- Cu_2 cluster on the clean GaN(10-10) surface, lowest form found, unreacted with the surface: r2SCAN+rVV10 (remark: this method missed its lab check; the flat form isn't level) −E_form per atom of the adsorbed cluster, relative to isolated adatoms (positive = stable) 0.34 eV, adatom detachment energy (one atom, final state an isolated adatom) 0.68 eV, formation energy per atom with respect to bulk metal 1.26 eV, per-atom atomisation energy of the adsorbed cluster into gas-phase atoms, leaving the clean slab 2.88 eV
- Ti_6 cluster on the clean TiN(100) surface, lowest form found, unreacted with the surface: r2SCAN+rVV10 (remark: this method missed its lab check; a larger cell may hold a lower, longer shape; its magnetic state differs between methods) −E_form per atom of the adsorbed cluster, relative to isolated adatoms (positive = stable) 1.37 eV, adatom detachment energy (one atom, final state an isolated adatom) 1.96 eV, formation energy per atom with respect to bulk metal 0.80 eV, per-atom atomisation energy of the adsorbed cluster into gas-phase atoms, leaving the clean slab 4.08 eV, dissociation energy into adsorbed 4-atom and 2-atom clusters 1.95 eV, dissociation energy into adsorbed 3-atom and 3-atom clusters 2.95 eV
- 5-atom Sb cluster on the bare (001) surface of tetragonal, β-Mo2N-type W2N, lowest form found, unreacted with the surface: r2SCAN+rVV10 (remark: this method missed its lab check; the slab's magnetism may be an artefact; the surface is metastable, as it has a lower form) −E_form per atom of the adsorbed cluster, relative to isolated adatoms (positive = stable) -0.62 eV, adatom detachment energy (one atom, final state an isolated adatom) -0.42 eV, per-atom atomisation energy of the adsorbed cluster into gas-phase atoms, leaving the clean slab 4.49 eV, dissociation energy into adsorbed 3-atom and 2-atom clusters 1.66 eV
- Bi cluster with 6 atoms on H-covered Si(111), at one H per top Si atom, lowest form found, unreacted with the surface: rev-vdW-DF2 (remark: the same calculation in r2SCAN+rVV10 missed its lab check; rests on an intact structure that is metastable against reacting with the surface) −E_form per atom of the adsorbed cluster, relative to isolated adatoms (positive = stable) 2.11 eV, adatom detachment energy (one atom, final state an isolated adatom) 2.60 eV
- a 2-atom Ta cluster on monolayer MoS2, lowest form found, unreacted with the surface: HSE06+D3(BJ)//r2SCAN+rVV10 (remark: the same calculation in r2SCAN+rVV10 missed its lab check; a much lower form may have been missed; rests on an intact structure that is metastable against reacting with the surface) −E_form per atom of the adsorbed cluster, relative to isolated adatoms (positive = stable) 0.78 eV, adatom detachment energy (one atom, final state an isolated adatom) 1.56 eV, per-atom atomisation energy of the adsorbed cluster into gas-phase atoms, leaving the clean slab 3.83 eV
- Ta_6 cluster adsorbed on W(110), lowest form found, unreacted with the surface: r2SCAN+rVV10 (remark: this method missed its lab check) −E_form per atom of the adsorbed cluster, relative to isolated adatoms (positive = stable) 0.62 eV, adatom detachment energy (one atom, final state an isolated adatom) 1.01 eV, formation energy per atom with respect to bulk metal 0.29 eV, per-atom atomisation energy of the adsorbed cluster into gas-phase atoms, leaving the clean slab 8.01 eV, dissociation energy into adsorbed 4-atom and 2-atom clusters 1.19 eV, dissociation energy into adsorbed 3-atom and 3-atom clusters 1.20 eV
- Ag_2 cluster on bare TaN(100) with a distorted cubic structure of the substrate, lowest form found, unreacted with the surface: r2SCAN+rVV10 (remark: this method missed its lab check; the slab's magnetism may be an artefact; a cluster changed between flat and heaped in this method; a soft, vacancy-free slab, unlike the real crystal) −E_form per atom of the adsorbed cluster, relative to isolated adatoms (positive = stable) 0.18 eV, adatom detachment energy (one atom, final state an isolated adatom) 0.35 eV, formation energy per atom with respect to bulk metal 0.98 eV, per-atom atomisation energy of the adsorbed cluster into gas-phase atoms, leaving the clean slab 2.19 eV
- a 2-atom Ti cluster on Ti(0001), lowest form found, unreacted with the surface: r2SCAN+rVV10 (remark: this method missed its lab check; the slab's magnetism may be an artefact) −E_form per atom of the adsorbed cluster, relative to isolated adatoms (positive = stable) 0.01 eV, adatom detachment energy (one atom, final state an isolated adatom) 0.01 eV, formation energy per atom with respect to bulk metal 0.67 eV, per-atom atomisation energy of the adsorbed cluster into gas-phase atoms, leaving the clean slab 4.20 eV
- Pd_6 cluster adsorbed on Mo(110), lowest form found, unreacted with the surface: DFT (PBEsol) (remark: the same calculation in r2SCAN+rVV10 missed its lab check) −E_form per atom of the adsorbed cluster, relative to isolated adatoms (positive = stable) 0.17 eV, adatom detachment energy (one atom, final state an isolated adatom) 0.23 eV, formation energy per atom with respect to bulk metal -0.55 eV, per-atom atomisation energy of the adsorbed cluster into gas-phase atoms, leaving the clean slab 4.99 eV, dissociation energy into adsorbed 4-atom and 2-atom clusters 0.34 eV, dissociation energy into adsorbed 3-atom and 3-atom clusters 0.35 eV
- a 6-atom Pt cluster on Ta(110), lowest form found, unreacted with the surface: RPBE (remark: the same calculation in r2SCAN+rVV10 missed its lab check) −E_form per atom of the adsorbed cluster, relative to isolated adatoms (positive = stable) -0.08 eV, adatom detachment energy (one atom, final state an isolated adatom) -0.06 eV, formation energy per atom with respect to bulk metal -1.61 eV, per-atom atomisation energy of the adsorbed cluster into gas-phase atoms, leaving the clean slab 6.44 eV, dissociation energy into adsorbed 4-atom and 2-atom clusters 0.05 eV, dissociation energy into adsorbed 3-atom and 3-atom clusters 0.11 eV
- a 5-atom Mo cluster on α-cristobalite SiO2(101) with 4.9 Si-CH3 per nm², lowest form found, unreacted with the surface: r2SCAN+rVV10 (remark: this method missed its lab check; rests on an intact structure that is metastable against reacting with the surface) −E_form per atom of the adsorbed cluster, relative to isolated adatoms (positive = stable) 2.29 eV, adatom detachment energy (one atom, final state an isolated adatom) 3.56 eV, dissociation energy into adsorbed 3-atom and 2-atom clusters 4.47 eV
- 3-atom Mo cluster on bare C54-TiSi2(001), lowest form found, unreacted with the surface: r2SCAN+rVV10 (remark: this method missed its lab check; rests on an intact structure that is metastable against reacting with the surface; the thin slab distorts; the surface is metastable, as it has a lower form) −E_form per atom of the adsorbed cluster, relative to isolated adatoms (positive = stable) 0.55 eV, adatom detachment energy (one atom, final state an isolated adatom) 0.87 eV, formation energy per atom with respect to bulk metal 1.57 eV, per-atom atomisation energy of the adsorbed cluster into gas-phase atoms, leaving the clean slab 4.42 eV
- a 4-atom Mo cluster on graphene, lowest form found, unreacted with the surface: rev-vdW-DF2 (remark: the same calculation in r2SCAN+rVV10 missed its lab check) −E_form per atom of the adsorbed cluster, relative to isolated adatoms (positive = stable) 3.10 eV, adatom detachment energy (one atom, final state an isolated adatom) 4.38 eV, formation energy per atom with respect to bulk metal 3.27 eV, per-atom atomisation energy of the adsorbed cluster into gas-phase atoms, leaving the clean slab 3.49 eV, dissociation energy into adsorbed 2-atom and 2-atom clusters 4.05 eV
- W_4 cluster on the clean ZrN(100) surface, lowest form found, unreacted with the surface: RPBE (remark: the same calculation in r2SCAN+rVV10 missed its lab check) −E_form per atom of the adsorbed cluster, relative to isolated adatoms (positive = stable) 1.77 eV, adatom detachment energy (one atom, final state an isolated adatom) 3.25 eV, formation energy per atom with respect to bulk metal 2.36 eV, per-atom atomisation energy of the adsorbed cluster into gas-phase atoms, leaving the clean slab 5.30 eV, dissociation energy into adsorbed 2-atom and 2-atom clusters 2.99 eV
- Al_2 cluster adsorbed on Cu(100), lowest form found, unreacted with the surface: r2SCAN+rVV10 (remark: this method missed its lab check) −E_form per atom of the adsorbed cluster, relative to isolated adatoms (positive = stable) 0.07 eV, adatom detachment energy (one atom, final state an isolated adatom) 0.15 eV, formation energy per atom with respect to bulk metal -0.12 eV, per-atom atomisation energy of the adsorbed cluster into gas-phase atoms, leaving the clean slab 3.86 eV
- Sn cluster of 6 atoms on the hydroxylated α-Al2O3(0001) surface, with 15.3 bridging OH per nm², lowest form found, unreacted with the surface: DFT (PBEsol) (remark: the same calculation in r2SCAN+rVV10 missed its lab check) −E_form per atom of the adsorbed cluster, relative to isolated adatoms (positive = stable) 1.76 eV, dissociation energy into adsorbed 4-atom and 2-atom clusters 2.53 eV, dissociation energy into adsorbed 3-atom and 3-atom clusters 4.18 eV
- a 4-atom Mo cluster on β-Si3N4(10-10) with 4.5 NH2 and 4.5 NH per nm², lowest form found, unreacted with the surface: HSE06+D3(BJ)//r2SCAN+rVV10 (remark: the same calculation in r2SCAN+rVV10 missed its lab check; may include a change of the surface itself; rests on an intact structure that is metastable against reacting with the surface) −E_form per atom of the adsorbed cluster, relative to isolated adatoms (positive = stable) 1.87 eV, per-atom atomisation energy of the adsorbed cluster into gas-phase atoms, leaving the clean slab 2.77 eV, dissociation energy into adsorbed 2-atom and 2-atom clusters 1.99 eV
- a 4-atom In cluster on Ru(0001), with a full layer of H in fcc hollows, lowest form found, unreacted with the surface: r2SCAN+rVV10 (remark: this method missed its lab check) −E_form per atom of the adsorbed cluster, relative to isolated adatoms (positive = stable) 0.06 eV, adatom detachment energy (one atom, final state an isolated adatom) 0.08 eV, per-atom atomisation energy of the adsorbed cluster into gas-phase atoms, leaving the clean slab 2.62 eV, dissociation energy into adsorbed 2-atom and 2-atom clusters 0.17 eV
- Au_5 cluster adsorbed on Al(111), lowest form found, unreacted with the surface: RPBE (remark: the same calculation in r2SCAN+rVV10 missed its lab check; a larger cell may hold a lower, longer shape) −E_form per atom of the adsorbed cluster, relative to isolated adatoms (positive = stable) 0.01 eV, adatom detachment energy (one atom, final state an isolated adatom) 0.01 eV, formation energy per atom with respect to bulk metal -0.43 eV, per-atom atomisation energy of the adsorbed cluster into gas-phase atoms, leaving the clean slab 2.89 eV, dissociation energy into adsorbed 3-atom and 2-atom clusters -0.08 eV
- Mn_2 on monolayer h-BN, lowest form found, unreacted with the surface: DFT (PBEsol) (remark: the same calculation in r2SCAN+rVV10 missed its lab check) −E_form per atom of the adsorbed cluster, relative to isolated adatoms (positive = stable) 0.76 eV, adatom detachment energy (one atom, final state an isolated adatom) 1.52 eV, per-atom atomisation energy of the adsorbed cluster into gas-phase atoms, leaving the clean slab 0.84 eV
- copper cluster (n = 4) on a monolayer WS2 support, lowest form found, unreacted with the surface: rev-vdW-DF2 (remark: the same calculation in r2SCAN+rVV10 missed its lab check) −E_form per atom of the adsorbed cluster, relative to isolated adatoms (positive = stable) 0.90 eV, adatom detachment energy (one atom, final state an isolated adatom) 1.46 eV, formation energy per atom with respect to bulk metal 1.58 eV, per-atom atomisation energy of the adsorbed cluster into gas-phase atoms, leaving the clean slab 2.02 eV, dissociation energy into adsorbed 2-atom and 2-atom clusters 1.33 eV
- m-HfO2(-111)-supported Ru_2 cluster (bare support), lowest form found, unreacted with the surface: rev-vdW-DF2 (remark: the same calculation in r2SCAN+rVV10 missed its lab check; rests on an intact structure that is metastable against reacting with the surface) −E_form per atom of the adsorbed cluster, relative to isolated adatoms (positive = stable) 0.80 eV, adatom detachment energy (one atom, final state an isolated adatom) 1.59 eV
- a 4-atom Mo cluster on bare α-MoO3(010), lowest form found, unreacted with the surface: rev-vdW-DF2 (remark: the same calculation in r2SCAN+rVV10 missed its lab check; an atom lies within the surface; a larger cell may hold a lower, longer shape) −E_form per atom of the adsorbed cluster, relative to isolated adatoms (positive = stable) 0.35 eV, adatom detachment energy (one atom, final state an isolated adatom) 0.26 eV, formation energy per atom with respect to bulk metal 0.98 eV, per-atom atomisation energy of the adsorbed cluster into gas-phase atoms, leaving the clean slab 5.78 eV, dissociation energy into adsorbed 2-atom and 2-atom clusters -1.07 eV
- magnesium cluster (n = 6) on a monolayer WSe2 support, lowest form found, unreacted with the surface: rev-vdW-DF2 (remark: the same calculation in r2SCAN+rVV10 missed its lab check; rests on an intact structure that is metastable against reacting with the surface) −E_form per atom of the adsorbed cluster, relative to isolated adatoms (positive = stable) 0.33 eV, adatom detachment energy (one atom, final state an isolated adatom) 0.49 eV, formation energy per atom with respect to bulk metal 0.78 eV, per-atom atomisation energy of the adsorbed cluster into gas-phase atoms, leaving the clean slab 0.59 eV, dissociation energy into adsorbed 4-atom and 2-atom clusters 0.77 eV, dissociation energy into adsorbed 3-atom and 3-atom clusters 0.61 eV